crystal; system; functional; remark; result
B diffusion along the Mo(110)/β-Si3N4(0001) coincidence interface; matched at 15:2 surface cells, rotated by 19.5°, Si3N4 strained by 3.6% and 1.5%; PBEsol; "the same calculation in r2SCAN missed its lab check; an idealized interface; some host atoms leave their sites in the lowest form"; "B_i migration barrier, [-111] direction 2.26 eV; B_i migration barrier, [1-12] direction 1.78 eV"
interstitial O atom in the subsurface layers of the Si/Ti-terminated TiSi(210) slab; axes b < c < a, the most weakly bound atom of an adsorbed layer of 10.3 O atoms/nm² (10 per cell), with the others left on the surface, most stable site 2.15 to 4.3 Å deep; BEEF-vdW on rescaled rev-vdW-DF2 geometries; the same calculation in rev-vdW-DF2 missed its lab check on pure metals; energy relative to adsorbed O 2.06 eV